r2SCAN+rVV10 gives P63mc CdBr2(0001) [4H polytype] on Fm-3m HfO2(111) a W$_{sep}$ of 0.24 J/m2, a d$_{min}$ (film–substrate) of 3.25 Å and an interface dipole barrier of -0.14 eV. r2SCAN+rVV10 gives CdSnAs$_{2}$(100) [I-42d] on top of CuI(100) [F-43m], lattice match 2 a W$_{sep}$ of 0.83 J/m2, a closest approach of atoms across the junction of 2.31 Å and an interface dipole potential step of -0.58 eV. r2SCAN+rVV10 predicts that WN(0001) [P-6m2] on top of RbNdO$_{2}$(0001) [R-3m] (remark: this method failed a lab check: work of separation) has a W$_{sep}$ of 1.01 J/m2. r2SCAN+rVV10 gives Zr$_{5}$Si$_{3}$(10-11) [P6$_{3}$/mcm] on top of La(111) [Fm-3m] a W$_{sep}$ of 2.58 J/m2, a d$_{min}$ (film–substrate) of 2.91 Å and a work function of Zr$_{5}$Si$_{3}$ minus that of La of 0.08 eV.